Simulation summary

| Compound | Symmetry | Method | ΔEf [eV per atom] |
|---|---|---|---|
| BAl3As2P2 | Pm | GGA-PBEsol | -0.29 |